DFT results

According to vdW-DF2, PdMnO4 in C2/m, No. 12 has a magnetic moment per atom of 0.50 μB/atom.